First-principles data

Q: What does r2SCAN meta-GGA give for Al grain-boundary diffusion in fcc Rh along the Σ5 (210)[001] symmetric tilt boundary (remark: this method missed its lab check)?
A: The ΔE for moving the solute from its most stable bulk Rh site to the segregation site (negative = downhill) is -0.28 eV.

Q: What does RPBE//rev-vdW-DF2 give for the reaction CH2CCHC* → CHCCHC* + H* on Ir(100) (remark: not checked against measurements)?
A: The reaction energy E_rxn, non-interacting separate adsorbates is -0.55 eV.

Task: estimate the r²SCAN ΔSCF result for a Ga atom (with a share of the trapped electrons; neighbours O at 1.86, 1.88 and 1.89 Å; nearest metal Zn at 2.59 Å; 1.56 Å from the defect) at an O vacancy with one H 2.4 Å away (charge -1; as H on metal; the missing O was bonded to 1 Ga and 2 Zn; the metals nearest to the vacant site are Zn at 1.5 Å, Ga at 1.6 Å, Zn at 1.6 Å, Zn at 3.5 Å and Ga at 3.6 Å) in amorphous InGaZnO₄ with a low mass density of 5.24 g cm⁻³ (remark: not checked against measurements; a learned potential made the glass; metals trap two of the electrons, and in HSE06 such forms are almost never as stable as charge +1; without the cell's charged background, about 0.2 eV higher per unit of positive charge).
Answer: Ga 2p binding energy relative to the average for gallium in the defect-free film -0.92 eV

Task: estimate the HSE06 hybrid DFT result for a tungsten interstitial in monoclinic HfO₂ (#14) (lowest-energy configuration for each charge state) (remark: the spin is unsure; not checked against measurements).
Answer: ε(0/+1) − Ev 4.46 eV, pressure derivative of the (+1/0) level position above the valence-band maximum -24 meV/GPa and ∂(E_CBM − ε(+1/0))/∂P 25 meV/GPa